Simulation summary

Formula & Symmetry & Functional & Volume [Å³/atom] \\
\hline
NiAcGe & I4$_1$md, no. 109 & r2SCAN & 22.8 \\
NiCeSb & P6$_3$/mmc, no. 194 & r2SCAN & 23.0 \\
TlIO$_7$Se & P2$_1$, no. 4 & r2SCAN+rVV10 & 14.2 \\
NaTi9Ta4NS25 & P3 & r2SCAN & 22.1 \\